At the rev-vdW-DF2 level, the (10-10) surface of Mg2Rh (No. 189) (12.9 Å thick) shows a work function of 3.85 eV.

At the HSE06 level, the (100) surface of YCuAs2 (No. 139) (5.8 Å thick) shows a work function of 4.57 eV.

According to r²SCAN+SOC, the (110) surface of MgScRhPd (No. 216) (11.2 Å thick) has a work function of 4.04 eV.

At the sX-LDA level, a (10-11) film of AlB2 (about 10 Å thick, with In for the outermost Al) (remark: doubtful) shows a work function of 3.44 eV.

According to r2SCAN, the (100) surface of YRh2B2C (No. 139) (3.7 Å thick) has a work function of 4.13 eV.

According to r2SCAN, the (311) surface of L12 CrPt3 (No. 221) (4.7 Å thick) has a work function of 5.36 eV.

According to r2SCAN, the (100) surface of YNbAsO (No. 129) (9.8 Å thick) has a work function of 3.75 eV.

According to HSEsol, the (100) surface of Zr2Co2Sn (No. 127) (3.5 Å thick) has a work function of 3.49 eV.

At the PBEsol level, a film with its surfaces parallel to the (100) planes of CePd2Si2 (approximately 8 Å thick) shows a work function of 3.97 eV.

According to r²SCAN+SOC, the (110) surface of TaMo8 (No. 139) (6.7 Å thick) has a work function of 4.72 eV.

At the r2SCAN level, a film with its surfaces parallel to the (100) planes of CoSn2 (approximately 13 Å thick) shows a work function of 4.37 eV.

According to HSE06, the (100) surface of YPd2Zn4 (No. 136) (11.0 Å thick) has a work function of 4.02 eV.